First-principles data

r²SCAN+D3(BJ)-ATM gives the strontium zinc oxide Sr5ZnO6 (space group C2/m) an effective mass of electrons of 0.37 mₑ.

r²SCAN+D3(BJ)-ATM gives ZnCd3Te3S (space group Cm) an effective mass of electrons of 0.11 mₑ.

r²SCAN+SOC predicts that SrBa4N2S2 (space group C2/m) has an effective mass of electrons of 0.36 mₑ.

r²SCAN gives the calcium cadmium fluoride CaCdF4 (space group I4_1/amd) an effective mass of electrons of 0.53 mₑ.

rVV10 predicts that Sc2YLaGe2O10 (space group C2) has an effective mass of electrons of 0.46 mₑ.

r²SCAN predicts that the sodium cadmium lead oxide Na2CdPbO4 (space group I-42m) has an effective mass of electrons of 0.31 mₑ.

r²SCAN+D4 predicts that the magnesium zinc iodide Mg2ZnI6 (space group C2/m) has an effective mass of electrons of 0.89 mₑ.

TASK predicts that Al3CuAs2Se2 (space group P-4m2) (remark: doubtful) has an effective mass of electrons of 0.42 mₑ.

GGA-PBEsol gives the calcium zinc mercury fluoride CaZnHgF6 (space group Imm2) an effective mass of electrons of 0.47 mₑ.

mTASK gives BaSb2B2O7 (space group R32) an effective mass of electrons of 0.66 mₑ.

GGA-PBEsol gives SnSiS2Se2 (space group C2) (remark: doubtful) an effective mass of electrons of 0.31 mₑ.

r²SCAN gives the beryllium zinc sulfide BeZn3S4 (space group P-43m) an effective mass of electrons of 0.25 mₑ.

r²SCAN predicts that Na2TlBiI3Br3 (space group P1) (remark: doubtful) has an effective mass of electrons of 1.08 mₑ.

r²SCAN predicts that Rb2GeCl5Br (space group I4mm) has an effective mass of electrons of 0.52 mₑ.

r²SCAN predicts that the barium calcium bismuth bromide BaCaBiBr (space group R-3m) has an effective mass of electrons of 0.67 mₑ.

HSE gives TiRhBi (space group F-43m) an effective mass of electrons of 1.98 mₑ.

TASK gives CaPtWO6 (space group P312) (remark: doubtful) an effective mass of electrons of 3.26 mₑ.

r²SCAN predicts that Ba4Tl3InP4 (space group Cm) (remark: doubtful) has an effective mass of electrons of 1.00 mₑ.

r²SCAN gives the potassium sodium zinc sulfide KNaZnS2 (space group C2/c) an effective mass of electrons of 0.29 mₑ.

r²SCAN gives SrGe4Se2S3 (space group Immm) (remark: doubtful) an effective mass of electrons of 0.14 mₑ.

vdW-DF3-opt1 gives Ir4Se3SF4 (space group R3m) an effective mass of electrons of 1.12 mₑ.

r²SCAN+SOC gives InTlBa2Br5Cl (space group P1) (remark: doubtful) an effective mass of electrons of 1.34 mₑ.

BEEF-vdW gives Li2Na2Cl3Br (space group P4/mmm) an effective mass of electrons of 0.42 mₑ.

r²SCAN+D4 gives Ca2Ba2SbTe2Cl (space group I4/mmm) (remark: doubtful) an effective mass of electrons of 0.40 mₑ.